compound  symmetry  system  method  remark  result  lab value
wurtzite aluminum phosphide  P6₃mc  -  hybrid DFT (HSE06)  -  calculated band gap 2.68 eV  AlP (F-43m): band gap 2.43 eV
TaRu2In  Fm-3m  -  hybrid DFT (HSE06)  doubtful: it includes the strain energy of another functional's geometry  energy of formation -0.58 eV per atom  -
W₃MoC₄ (tungsten molybdenum carbide)  Amm2  -  r2SCAN+SOC  -  calculated band gap 0.00 eV  -
LaIn₂BiTe₄ (lanthanum indium bismuth telluride)  P2/m  under biaxial strain of +2.4% in the (001) plane  DFT (PBEsol)  without LO-TO splitting  top optical phonon 129 cm⁻¹  -